We ran DFT-r2SCAN on Sn-doped Σ5 (001) twist grain boundary in fcc Rh (substitutional at the most open Rh site, one solute per 0.72 nm²) (remark: this method missed its lab check) and found that its segregation energy from a substitutional site in bulk Rh (negative if bound) is -0.54 eV. When Cr at the Rh/SiO₂ coincidence phase boundary, (111) plane of Rh against the O-terminated (0001) plane of α-quartz SiO₂ (solute coverage 1 atom per 0.81 nm², 13:4 coincidence cell, 13.9° rotation, SiO₂ strained -1.5% and -1.5%) is calculated with DFT-r2SCAN (remark: not checked against measurements; an idealized interface, with no sites tried inside the SiO2), the segregation energy from a substitutional site in bulk Rh (negative if bound) (most stable site) is -2.22 eV.